Computed values

Within r²SCAN+D3(BJ), C$_{14}$H$_{14}$N$_{4}$O$_{6}$ (space group P$\bar{1}$) (under 1.5 GPa) (remark: doubtful) is found to have a m$_{e}$* of 3.55 m_0. BaAl$_{2}$ZrO$_{6}$ (space group P2$_{1}$/c) (+2.4% (001) biaxial strain, out-of-plane dimension fixed) was studied in rigid-ion Morse (force field), where its ΔE vs. the undeformed cell equals 13.79 meV per atom and its direction-averaged in-plane stress σ$_{ip}$ (positive for tension) equals 6.640 GPa.